formula & case & method & remark & minimum adsorbate–surface C–Mo distance [angstrom] & maximum Mo–C bond distance in the adsorbate [angstrom] & max. C-C bond length (adsorbate) [angstrom] \\
\hline
Mo(PhMe)2 adsorbed on Mo(110) precovered with 9.1 NH per nm² & lateral cell area: 1.75 nm² & rev-vdW-DF2 & the layer has a lower arrangement that the search missed & 2.28 & 2.40 & 1.52 \\